First-principles data

Crystal  Space group  System  Theory  Remark  Electron affinity [eV]
ordered W0.25Mo0.75S2  Pm, monoclinic  two-dimensional crystal, 2 layers thick  PBE  doubtful  3.99
Lu4S5O  C2  (100) surface, 14.7 Å film  PBEsol  -  3.20
SrH2  Fm-3m  (111) surface, 13.5 Å film  PBEsol  -  2.84
Ge3 Mg2 O8  -  thin (100)-oriented layer, ~10 Å thick, indexed on the ordered crystal's axes, outermost Mg replaced by Sn  LDA  -  2.99